Calculated properties

We ran r2SCAN+rVV10 on Cs4H2BrCl (P2/m, no. 10) and found that its hole effective mass along b is 9.9 m_0, its effective hole mass along a direction 15° from the a axis is 16 m_0 and its hole eff. mass (15° from ab-plane normal) is 22 m_0. When TlInThCl6 (P-31c, no. 163) is calculated with r2SCAN+rVV10, the hole eff. mass (ab plane) is 6.3 m_0 and the c-axis hole mass mh,c is 19 m_0. When MgSO3 (P21/c, no. 14) is calculated with DFT-r2SCAN, the hole eff. mass (2° from ab-plane normal) is 1.8 m_0, the effective hole mass along a direction 2° from the a axis is 5.1 m_0 and the hole effective mass along b is 30 m_0. When RbTiSeS2 (P-1) is calculated with r2SCAN+rVV10, the hole eff. mass (18° from ab-plane normal) is 0.58 m_0, the hole effective mass at 4° from the b axis is 1.4 m_0 and the mh* at 22° from [10−1] is 49 m_0. We ran r2SCAN+rVV10 on HgGaAlSe2S2 (C2, no. 5) and found that its effective mass of holes at 6° to the c-axis is 0.46 m_0, its hole effective mass along b is 0.93 m_0 and its hole effective mass at 6° from the normal to the bc plane is 0.96 m_0. When ZrBr3 (P63/mcm, no. 193) is calculated with r2SCAN+rVV10, the hole eff. mass (ab plane) is 19 m_0 and the c-axis hole mass mh,c is 0.053 m_0. We ran r2SCAN+U on HoCoB5O10 (P21/c, no. 14) and found that its hole effective mass along b is 35 m_0 and its effective mass of holes at 12° to the c-axis is 39 m_0. When Mg3NiO4 (Cmmm, no. 65) is calculated with r2SCAN+U, the hole effective mass along the a axis is 1.2 m_0, the hole effective mass along b is 2.5 m_0 and the c-axis hole mass mh,c is 2.9 m_0.